First-principles data

rev-vdW-DF2 predicts that the reaction SiH4* → SiH3* + H* on Si-terminated tetragonal MoSi2(112) precovered with 3.6 (Cp) per nm² (lateral cell area: 1.65 nm²) (remark: the barrier may be too high, as the path starts above the reactants' lowest state; the layer rearranges into a higher form than its reference, and a lower one may exist; the search may have missed a lower arrangement of the layer) has a Si-H distance in the transition state (breaking bond) of 1.76 Å, a magnitude of the transition state's imaginary frequency (rigid slab) of 262 cm-1, a net Bader charge on the adsorbate in the transition state of -0.35 e and a zero-point correction to the forward barrier of -0.05 eV.